Formula	Space group	Case	Functional	Dopant formation energy at mid-gap [eV]
monoclinic Zn$_{17}$Rb$_{12}$GeS$_{24}$	C2	lithium substituting for zinc	the study of a defect (r2SCAN, against HSE06's band edges, with one trapped carrier's self-interaction removed)	-0.24
PbMg4Zn14Sn3Te2O32	C2	Li on Zn's site	the study of a defect (r2SCAN, against HSE06's band edges, with one trapped carrier's self-interaction removed)	0.61
triclinic Al$_2$TlKAs$_4$S$_{10}$	P1	germanium substituting for arsenic	the study of a defect (r2SCAN, against HSE06's band edges, with one trapped carrier's self-interaction removed)	1.04
cubic YSc$_3$O$_6$ (yttrium scandium oxide)	Ia-3	magnesium substituting for scandium	the study of a defect (r2SCAN, against HSE06's band edges, with one trapped carrier's self-interaction removed)	0.05
rhombohedral Al$_6$TeO$_{12}$	R-3	beryllium substituting for aluminum	the study of a defect (r2SCAN, against HSE06's band edges, with one trapped carrier's self-interaction removed)	1.56
hexagonal Ca$_4$Ba$_3$H$_{12}$BrCl	P-6	sodium substituting for calcium	the study of a defect (r2SCAN, against HSE06's band edges)	1.23
orthorhombic SrLa$_2$O$_4$ (strontium lanthanum oxide)	Pnma	calcium substituting for lanthanum	the study of a defect (r2SCAN, against HSE06's band edges, with one trapped carrier's self-interaction removed)	-0.29
RaGeSi5N8	#31	boron dopant on a silicon site	the study of a defect (r2SCAN, against HSE06's band edges)	0.49
orthorhombic SrB$_5$C$_2$N$_2$H$_3$	Cmc2$_1$	beryllium substituting for boron	the study of a defect (r2SCAN, against HSE06's band edges)	0.74
tetragonal AlZnON	P4$_1$	beryllium substituting for aluminum	the study of a defect (r2SCAN, against HSE06's band edges, with one trapped carrier's self-interaction removed)	1.77
rhombohedral Ta$_2$Cs$_3$As$_4$O$_{12}$Cl	R-3m	germanium substituting for arsenic	the study of a defect (r2SCAN, against HSE06's band edges)	1.27
LiMg15Al2Te18	P-1	Na on Mg's site	the study of a defect (r2SCAN, against HSE06's band edges)	0.31
orthorhombic ordered Mg$_{0.25}$Zn$_{0.75}$O	Pmn2$_1$	lithium substituting for zinc	the study of a defect (r2SCAN, against HSE06's band edges, with one trapped carrier's self-interaction removed)	0.82
K2S	Amm2	P on S's site	the study of a defect (r2SCAN+rVV10, against HSE06's band edges)	0.94